First-principles data

Ca4ZnGa (P4/mmm) was studied in r²SCAN, where its nearest-neighbour Ca–Ga distance equals 3.15 Å and its nearest-neighbour Ca–Zn distance equals 3.15 Å.
Within r²SCAN, MgRhIrSi (F-43m) is found to have a nearest-neighbour Mg–Ir distance of 2.58 Å, a nearest-neighbour Mg–Rh distance of 2.58 Å and a nearest-neighbour Rh–Si distance of 2.58 Å.
Within r²SCAN, Ca2Ag3Sn2 (C2/m) is found to have a dNN(Ag–Ag) of 2.78 Å, a nearest-neighbour Ag–Sn distance of 2.89 Å and a nearest-neighbour Ca–Ag distance of 3.15 Å.
Within r2SCAN+U+rVV10, CeFeBr6 (P-31m) is found to have a nearest-neighbour Fe–Br distance of 2.63 Å and a nearest-neighbour Ce–Br distance of 2.79 Å.